First-principles data

ωB97M-V/SMD//B3LYP-D4 with no outer waters predicts that [As(C4H4O6)(OH)](aq) (trigonal pyramidal, singlet, ligand bound by 1 alcohol O and 1 carboxyl O, protonated at alcohol O and carboxyl O; ligand, in any protonation state: L-tartrate) has a Wiberg bond order from As to the ligand's alcohol O of 0.76, a Wiberg bond order from As to the ligand's carboxyl O of 0.62 and a Wiberg bond order from As to hydroxide of 0.89.